Si₃N₄(0001) (β phase, NH₂: 6.0 nm⁻², NH: 6.0 nm⁻²), N atom (in C9H17HfN2; bonded to 2 C and Hf; accepting an H bond from N; one of 2 alike) of the adsorbed product of the step N-H* + HfCp(NMe2)3 → N-Hf(C5H5)(NMe2)2* + HNMe2, coverage 0.67 per nm²; r2SCAN ΔSCF on r2SCAN+rVV10 geometries (remark: its lab check passed, but had no case like this; the product may have lower forms); N 1s core-level binding energy (CLBE, from the surface's pre-adsorption vacuum level, aligned to one measured peak) 401.99 eV; ΔBE(N 1s) vs. the substrate peak 1.57 eV; N 1s CLS in the initial-state approximation, relative to the substrate peak 1.30 eV; N 1s XPS shift due to final-state effects, measured from the substrate's own peak 0.27 eV
pristine TiN(100), N atom (bonded to 3 C, and to Ti of the surface) of intact adsorbed NEt3, coverage 0.86 per nm²; PBEsol ΔSCF on r2SCAN+rVV10 geometries (remark: its lab check passed, but had no case like this; the hole is probably overscreened in this small cell); Fermi-referenced N 1s XPS binding energy calibrated to a single measured peak 400.97 eV; ΔBE(N 1s) vs. the substrate peak 3.54 eV
bare (110)-oriented tungsten surface, N atom (in NH; bonded to H, and to 3 W of the surface) of reacted NH2 (split into NH (on W) and H (on W)), coverage 0.88 per nm²; PBEsol ΔSCF on r2SCAN+rVV10 geometries (remark: its lab check passed, but had no case like this; other products may be lower); Fermi-referenced N 1s XPS binding energy calibrated to a single measured peak 397.67 eV
α-cristobalite SiO2(101) with 4.9 single silanols per nm², N atom (in C9H17N2O3Zr; bonded to 2 C and Zr; accepting an H bond from O; one of 2 alike) of the adsorbed product of the step O-Zr(C5H5)(NMe2)2* + O3 → O-Zr(C5H5)(NMe2)(NMeCH2-OOOH)* (earlier: ZrCp(NMe2)3 binds at O-H and loses NMe2 as HNMe2), coverage 0.61 per nm²; r2SCAN ΔSCF on r2SCAN+rVV10 geometries (remark: its lab check passed, but had no case like this; the product may have lower forms); N 1s core-level binding energy (CLBE, from the surface's pre-adsorption vacuum level, aligned to one measured peak) 403.70 eV
bare (111)-oriented iridium surface, N atom (in N2; bonded to N, and to Ir of the surface) of reacted N2O (split into N2 (on Ir) and O (on Ir)), coverage 0.98 per nm²; r2SCAN ΔSCF on r2SCAN+rVV10 geometries (remark: other products may be lower); Fermi-referenced N 1s XPS binding energy calibrated to a single measured peak 400.64 eV
gaseous (N,N'-diisopropylacetamidinato)copper dimer ([Cu(iPr-amd)]2), N atom (bonded to 2 C and Cu; one of 4 alike), isolated molecule; r2SCAN ΔSCF on r2SCAN+rVV10 geometries (remark: its lab check passed, but lacked some of these elements); EB(N 1s) (E_vac = 0, calibrated to one experimental line) 402.96 eV; N 1s binding energy shift relative to N bonded to 3 H in gas-phase NH₃ -2.56 eV; N 1s BE shift, initial-state part (reference: N bonded to 3 H in gas-phase NH₃) -0.06 eV; final-state term of ΔBE(N 1s) vs. gas-phase NH₃ (reference N bonded to 3 H) -2.50 eV
gaseous (diisopropylamino)silane (SiH3(NiPr2)), N atom (bonded to 2 C and Si), isolated molecule; RPBE ΔSCF on r2SCAN+rVV10 geometries; EB(N 1s) (E_vac = 0, calibrated to one experimental line) 403.59 eV; N 1s binding energy shift relative to N bonded to 3 H in gas-phase NH₃ -1.93 eV
amorphous Al₂O₃ sandwiched between Mo(110) electrodes with 6.2 additional O atoms/nm², added N atom (bonded to 1 Al at 1.87 Å and 3 Mo at 2.01 to 2.11 Å; 1.3 Å outside the electrode's outer plane) at interstitial N (1.3 Å outside the electrode's outer plane) in a stack; LAK ΔSCF on r2SCAN geometries (remark: atoms' shifts narrowly missed their lab check; one small model of the interface; the stack has a lower, rebuilt form; includes a wider rearrangement of the stack; the oxide's binding energies are probably too high); XPS binding energy of N 1s with respect to the Fermi level, calibrated to a single experimental line 396.30 eV
GaN(0001), with H on three in four of the top Ga atoms, surface N atom (bonded to 4 Ga; 0.8 Å below the surface's top heavy atom; N-Ga 1.88 to 1.99 Å; one of 9 alike); HSE06 ΔSCF on r2SCAN+rVV10 geometries (remark: its lab check passed, but had no case like this; the slab has an unscreened polarization field); EB(N 1s) (E_vac = 0, calibrated to one experimental line) 402.91 eV
amorphous Ta2O5 between TiN(001) electrodes with 5.2 more O per nm², N atom (bonded to 6 Ti at 2.07 to 2.36 Å; 2.2 Å into the electrode from the electrode's outer plane) in a stack; PBEsol ΔSCF on r2SCAN geometries (remark: atoms' shifts narrowly missed their lab check; one small model of the interface); XPS binding energy of N 1s with respect to the Fermi level, calibrated to a single experimental line 397.18 eV; N 1s CLS vs. mean BE inside the electrode -0.29 eV; N 1s BE shift due to initial-state effects, relative to the average BE inside the electrode -0.23 eV; screening part of the N 1s XPS chemical shift, measured from the mean peak position inside the electrode -0.06 eV
gaseous ethylamine (EtNH2), N atom (bonded to 2 H and C), isolated molecule; r2SCAN ΔSCF on r2SCAN+rVV10 geometries; EB(N 1s) (E_vac = 0, calibrated to one experimental line) 404.86 eV; N 1s binding energy shift relative to N bonded to 3 H in gas-phase NH₃ -0.66 eV; N 1s BE shift, initial-state part (reference: N bonded to 3 H in gas-phase NH₃) -0.01 eV; final-state term of ΔBE(N 1s) vs. gas-phase NH₃ (reference N bonded to 3 H) -0.65 eV
gaseous N,N'-diisopropylformamidine (HiPr-fmd), N atom (bonded to H and 2 C), isolated molecule; HSE06 ΔSCF on r2SCAN+rVV10 geometries; EB(N 1s) (E_vac = 0, calibrated to one experimental line) 404.98 eV; N 1s binding energy shift relative to N bonded to 3 H in gas-phase NH₃ -0.54 eV
pristine AlN(101̄0), surface N atom (bonded to 3 Al, and to Si of the adsorbate; 0.2 Å above the adsorbate-free surface's top heavy atom) beside reacted SiHMe3 (split into C2H7Si (on Al and N) and CH3 (on Al)), coverage 1.08 per nm²; HSE06 ΔSCF on r2SCAN+rVV10 geometries (remark: its lab check passed, but had no case like this; other products may be lower); N 1s core-level binding energy (CLBE, from the surface's pre-adsorption vacuum level, aligned to one measured peak) 402.12 eV; ΔBE(N 1s) vs. the substrate peak 1.00 eV
bare (111)-oriented rhodium surface, N atom (bonded to 2 C and Sn, and to Rh of the surface; one of 2 alike) of intact adsorbed Sn(NMe2)4, coverage 1.01 per nm²; r2SCAN ΔSCF on r2SCAN+rVV10 geometries (remark: its lab check passed, but had no case like this; partly dissociated, with a bond stretched by over 18%; at best metastable, as a reacted form is lower); Fermi-referenced N 1s XPS binding energy calibrated to a single measured peak 397.56 eV
TiN(001)/m-ZrO₂(010)/TiN(001) stack, mean line of the regular N atoms inside the electrode in a stack; r2SCAN ΔSCF (remark: one small model of the interface; the stack has a lower, rebuilt form); XPS binding energy of N 1s with respect to the Fermi level, calibrated to a single experimental line 397.03 eV
NH₂- and H-passivated Si(100)-2×1 (one of each per dimer, NH₂ lining one side of the row and H the other), surface N atom (bonded to 2 H and Si; level with the surface's top heavy atom; one of 4 alike); r2SCAN ΔSCF on r2SCAN+rVV10 geometries; EB(N 1s) (E_vac = 0, calibrated to one experimental line) 402.50 eV
4H-SiC(0001) surface with one OH bonded to each topmost Si atom, N atom (in C8H26N4Zr; bonded to 2 C and Zr; one of 2 alike) of reacted Zr(NMe2)4 (turned into C8H26N4Zr (with H2 from the slab, on O)), coverage 1.02 per nm²; r2SCAN ΔSCF on r2SCAN+rVV10 geometries (remark: its lab check passed, but had no case like this; an idealized termination; other products may be lower); N 1s core-level binding energy (CLBE, from the surface's pre-adsorption vacuum level, aligned to one measured peak) 402.43 eV
hydroxylated (1̄11) surface of monoclinic ZrO₂ with 4.5 bridging OH groups per nm², N atom (in C4H13N2OZr; bonded to 2 C and Zr, and to Zr of the surface) of the adsorbed product of the step O-Zr(NMe2)3* + H2O → O-Zr(NMe2)2(OH)* + HNMe2 (earlier: Zr(NMe2)4 binds at O-H and loses NMe2 as HNMe2), coverage 0.75 per nm²; HSE06 ΔSCF on r2SCAN+rVV10 geometries (remark: its lab check passed, but had no case like this; the product may have lower forms); N 1s core-level binding energy (CLBE, from the surface's pre-adsorption vacuum level, aligned to one measured peak) 402.69 eV
bare (111)-oriented copper surface, N atom (bonded to 3 C, and to Cu of the surface) of intact adsorbed NMe3, coverage 1.14 per nm²; PBEsol ΔSCF on r2SCAN+rVV10 geometries (remark: its lab check passed, but had no case like this); Fermi-referenced N 1s XPS binding energy calibrated to a single measured peak 400.03 eV
hydroxylated α-Al₂O₃ (0001) facet with bridge-bonded OH at a surface concentration of 15.3/nm², N atom (bonded to H, and to O of the surface; accepting 2 H bonds from O) of intact adsorbed NH, coverage 0.73 per nm²; r2SCAN ΔSCF on r2SCAN+rVV10 geometries (remark: at best metastable, as a reacted form is lower; less sure, as electrons probably drifted into a level that the hole pulls down); N 1s core-level binding energy (CLBE, from the surface's pre-adsorption vacuum level, aligned to one measured peak) 402.20 eV
bare (111)-oriented aluminum surface, N atom (bonded to 2 C, and to Al of the surface) of intact adsorbed pyridine, coverage 0.91 per nm²; RPBE ΔSCF on r2SCAN+rVV10 geometries (remark: its lab check passed, but had no case like this); Fermi-referenced N 1s XPS binding energy calibrated to a single measured peak 399.28 eV
bare Pnma-NiSi(010) (shortest cell edge along b), N atom (in C3H10AlN; bonded to 3 C and Al) of reacted AlH3(NMe3) (split into C3H11AlN (on Ni and Si) and H (on Si)), coverage 0.89 per nm²; r2SCAN ΔSCF on r2SCAN+rVV10 geometries (remark: its lab check passed, but had no case like this; the thin slab distorts; the surface is metastable, as it has a lower form; other products may be lower; the hole is probably overscreened in this small cell); Fermi-referenced N 1s XPS binding energy calibrated to a single measured peak 401.42 eV
bare Ru(0001), N atom (in C6H14N; bonded to 2 C, and to Ru of the surface) of the adsorbed product of the step SiH3(NiPr2) → SiH3* + NiPr2*, coverage 0.99 per nm²; PBEsol ΔSCF on r2SCAN+rVV10 geometries (remark: its lab check passed, but had no case like this; the product may have lower forms); Fermi-referenced N 1s XPS binding energy calibrated to a single measured peak 397.42 eV
bare (110)-oriented molybdenum surface, N atom (in C10H24MoN3; bonded to 2 C and Mo) of reacted Mo(NtBu)2(NMe2)2 (split into C10H24MoN3 (on Mo) and C2H6N (on Mo)), coverage 0.65 per nm²; r2SCAN ΔSCF on r2SCAN+rVV10 geometries (remark: its lab check passed, but had no case like this; other products may be lower); Fermi-referenced N 1s XPS binding energy calibrated to a single measured peak 398.00 eV
bare (1̄11) surface of monoclinic HfO₂, N atom (bonded to 2 C and Si, and to Hf of the surface) of intact adsorbed SiMe3(NMe2), coverage 0.76 per nm²; r2SCAN ΔSCF on r2SCAN+rVV10 geometries (remark: its lab check passed, but had no case like this); N 1s core-level binding energy (CLBE, from the surface's pre-adsorption vacuum level, aligned to one measured peak) 404.38 eV
clean, distorted cubic TaN(100) surface, N atom (bonded to 2 H and C) of intact adsorbed aniline, coverage 0.65 per nm²; RPBE ΔSCF on r2SCAN+rVV10 geometries (remark: its lab check passed, but had no case like this; the thin slab distorts; the surface is metastable, as it has a lower form; the slab is probably too thin, so it may be 0.4 eV off); Fermi-referenced N 1s XPS binding energy calibrated to a single measured peak 400.18 eV; ΔBE(N 1s) vs. the substrate peak 1.73 eV
TiN(001)/amorphous HfO₂/TiN(001) with an excess of 5.2 O atoms nm⁻², N atom (bonded to 1 Al at 1.86 Å and 3 Ti at 1.97 to 2.03 Å; bonded to the added Al; in the electrode's outer plane) at Al on Ti's site (0.9 Å outside the electrode's outer plane) in a stack; r2SCAN ΔSCF (remark: atoms' shifts narrowly missed their lab check; one small model of the interface; the stack has a lower, rebuilt form; includes a wider rearrangement of the stack; atoms move off their sites); XPS binding energy of N 1s with respect to the Fermi level, calibrated to a single experimental line 395.83 eV; N 1s XPS peak shift on the binding-energy scale, measured from the mean position inside the defect-free electrode -1.46 eV